The band of the antisymmetric C-H stretch of CH3 bonded to Mo and Si (2 modes per cell) at the reacting site after the step SiHMe3 → SiMe3* + H* on pristine Mo(110) (1.1 nm² per periodic cell) was studied in PBEsol (remark: the product may have lower forms), where its average length of the bonds undergoing the stretching vibration equals 1.103 Å.

the reaction RuCp2* + H* → Ru(Cp)* + CpH* on Al-terminated RuAl(100) precovered with 16.1 H per nm² (1.61 nm² cell) was studied in harmonic transition-state theory on RPBE//rev-vdW-DF2 (remark: the layer rearranges into a higher form than its reference, and a lower one may exist; DFT didn't follow the whole path; may be too fast, as any rise to the separated fragments isn't counted), where its common logarithm of the rate constant of the forward reaction in s⁻¹ per site, at 200 °C and unit coverages equals -5.8, its common logarithm of the rate constant of the forward reaction in s⁻¹ per site, at 300 °C and unit coverages equals -2.7 and its common logarithm of the rate constant of the forward reaction in s⁻¹ per site, at 400 °C and unit coverages equals -0.5.

An O atom (bonded to 2 Si at 1.62 to 1.69 Å with an angle of 140°; 3.4 Å from the defect's centre; 1.0 Å into the amorphous SiO2 from the Si/SiO2 interface at the channel's upper face) at a Si dangling bond (backed by three Si) (charge -1; 0.2 Å into the Si from the Si/SiO2 interface at the channel's upper face) in a stack of film of ZrO2 on SiO2-covered Si(001) was studied in r2SCAN ΔSCF on HSE06 geometries (remark: atoms' shifts narrowly missed their lab check; one small model of the interface), where its O 1s CLS vs. the average BE in the interior of the defect-free a-SiO2 layer atop the channel equals -1.17 eV.

An O atom (bonded to 3 Ga and 1 Zn; to 3 Ga without the defect; 3.33 Å from the defect) at an O vacancy (charge 0; the missing O was bonded to 3 Ga; nearest metals Ga at 1.2 Å, Ga at 1.7 Å, Ga at 2.6 Å, Ga at 3.1 Å and Ga at 3.1 Å) in a-GaZnO (Ga:Zn = 5:1) was studied in r2SCAN (remark: not checked against measurements; a learned potential made the glass; includes a lasting rearrangement of the glass; with the core hole its sign may differ), where its initial-state O 1s core-level binding energy shift relative to the O average in the defect-free film equals 0.26 eV and its change in the atom's initial-state O 1s binding energy on introducing the defect equals -0.01 eV.